DFT-PBEsol gives Ge<sub>2</sub>SnS<sub>2</sub>Te [P3m1] a length of lattice vector a of 3.991 angstrom, a lattice constant c of 10.00 angstrom, a density ρ of 5.485 g/cc and an average nearest-neighbour interatomic distance of 2.721 angstrom.
DFT (r2SCAN) gives beta-cristobalite-type germania [I-42d] (+2% biaxial strain in the (001) plane) a length of lattice vector a of 5.159 angstrom, a lattice constant c of 7.396 angstrom, a density ρ of 3.530 g/cc, an average nearest-neighbour interatomic distance of 1.749 angstrom, a shortest O–X distance (X in the first shell) of 1.749 angstrom and a longest center-to-vertex distance in the O coordination polyhedron of 1.749 angstrom. In experiments on unstrained GeO2 (tetragonal, P42/mnm), the density is 6.3 g/cm³.